r²SCAN+U+rVV10 shifted to the HSE06 gap predicts that K3Mo2Cl9 (P63/m) has a refractive index at 589 nm (across c) of 1.88 and a refractive index at 589 nm (along c) of 1.92.
r²SCAN shifted to the HSE06 gap gives BiAgRbF5 (C2/c, #15) a refractive index at 589 nm (at 20° from c) of 1.60, a refractive index at 589 nm (at 33° from a) of 1.63 and a refractive index at 589 nm (along b) of 1.63.